First-principles data

Within RPBE//r2SCAN+rVV10, the reaction O-H* + SiPh(OMe)3 → O-Si(OMe)3* + C6H6 (first ligand exchange) on amorphous SiO2 with 4.1 OH per nm² (1.45 nm² cell) (remark: not checked against measurements; one patch of a glass that a learned potential made) is found to have a precursor-state adsorption energy before reaction (negative = bound) of 0.25 eV, an energy of reaction between isolated reactants and isolated products of -1.32 eV, a reaction energy at the most stable site found, from separated reactants to separated products of -1.26 eV, a pre-desorption reaction energy, from separated reactants to adsorbed products of -0.65 eV and an E$_{des}$ of the gaseous product of -0.67 eV.
Within r2SCAN+rVV10, the reaction Si-H* + Ir(acac)3 → Si-Ir(acac)2* + Hacac (ligand exchange on a hydrogen-ended surface) on 2×1-reconstructed Si(100) with each dimer atom terminated by one H (surface supercell of 1.18 nm²) (remark: not checked against measurements; a structure isn't fully relaxed) is found to have a precursor-state adsorption energy before reaction (negative = bound) of -0.64 eV, an energy of reaction between isolated reactants and isolated products of 0.74 eV, a reaction energy at the most stable site found, from separated reactants to separated products of -0.17 eV and a pre-desorption reaction energy, from separated reactants to adsorbed products of -0.25 eV.
Within HSE06-D3(BJ)//r2SCAN+rVV10, the etch step (*Ge)(*GeH)(*Si)SiH + HF(g) → (*Ge)(*GeH)(*Si)SiF + H2(g) (HF replacing H) on Si$_{0.5}$Ge$_{0.5}$(100) (2×1) reconstruction with one H on each atom of the dimers (bonded neighbors of one Si in the initial state: H (1.49 Å), Si (2.36 Å), Ge (2.40 Å), Ge (2.45 Å), lateral cell area 1.22 nm²) (remark: not checked against measurements; one random arrangement of the alloy) is found to have an adsorption energy of the unreacted molecule (negative = exothermic) of -0.19 eV, an E$_{rxn}$, isolated reactants to isolated products of -0.86 eV, an energy of the adsorbed product state with respect to the separated reactants of -0.93 eV and a desorption energy (E$_{des}$) of the gas-phase product of 0.07 eV.
The etch step CH2F2(g) → CH2F (on 1 Ge) + F (on 1 Ge) (CH2F2 breaking its C-F bond) on clean Ge(100)-p(2×2) surface with buckled dimers (in-plane cell area of 1.28 nm²) was studied in r2SCAN+rVV10 (remark: not checked against measurements), where its adsorption energy of the pre-reaction complex (negative if exothermic) equals -0.33 eV and its reaction energy from separated reactants to product equals -1.67 eV.